HSE06 ΔSCF on r2SCAN+rVV10 geometries run on Si(100)-(2×1), with one H on each dimer atom, surface Si atom (bonded to 3 Si; 2.7 Å below the adsorbate-free surface's top heavy atom; one of 2 alike) beside intact adsorbed CH2, coverage 0.85 per nm² (remark: at best metastable, as a reacted form is lower; a bond of the surface opens; less sure, as electrons probably drifted into a level that the hole pulls down) finished: Si 2p3/2 core ionization energy (relative to the vacuum level of the surface with no adsorbate, calibrated using one experimental peak) = 103.49 eV, XPS chemical shift of Si 2p3/2 from the substrate component = -0.42 eV
r2SCAN ΔSCF on r2SCAN+rVV10 geometries run on dried amorphous SiO₂ substrate with exposed, strained silicon sites and 1.4 × 10¹⁴ free OH groups per cm², surface Si atom (bonded to 4 O, and to S of the adsorbate; 1.5 Å below the adsorbate-free surface's top heavy atom) beside intact adsorbed H2S, adsorbate coverage of 0.69 per nm² (remark: its lab check passed, but had no case like this; one small patch, and a learned potential made the glass; the surface is metastable, as it has a lower form) finished: Si 2p3/2 core ionization energy (relative to the vacuum level of the surface with no adsorbate, calibrated using one experimental peak) = 109.51 eV, XPS chemical shift of Si 2p3/2 from the substrate component = 0.70 eV, Si 2p3/2 XPS shift due to initial-state effects, measured from the substrate's own peak = 1.04 eV, final-state component of the Si 2p3/2 CLS (referenced to the substrate line) = -0.34 eV
RPBE ΔSCF on r2SCAN+rVV10 geometries run on (111)-oriented CoSi₂ with a bare surface ending in the atomic planes Si, Co, Si, surface Si atom (bonded to 3 Co and 3 Si, and to Cl of the adsorbate; 0.1 Å below the adsorbate-free surface's top heavy atom) beside reacted AlMe2Cl (split into CH3AlCl (on Co and Si) and CH3 (on Si)), adsorbate coverage of 0.91 per nm² (remark: its lab check passed, but had no case like this; other products may be lower) finished: Si 2p3/2 XPS peak position on a Fermi-referenced binding-energy scale calibrated with one measured line = 99.56 eV, XPS chemical shift of Si 2p3/2 from the substrate component = 0.07 eV
PBEsol ΔSCF on r2SCAN+rVV10 geometries run on clean NiSi(010) (Pnma setting, b the shortest axis), surface Si atom (bonded to 4 Ni and Si, and to O of the adsorbate; level with the adsorbate-free surface's top heavy atom) beside intact adsorbed iPrOH, adsorbate coverage of 0.89 per nm² (remark: its lab check passed, but had no case like this; the thin slab distorts; the surface is metastable, as it has a lower form) finished: Si 2p3/2 XPS peak position on a Fermi-referenced binding-energy scale calibrated with one measured line = 100.18 eV, XPS chemical shift of Si 2p3/2 from the substrate component = 0.41 eV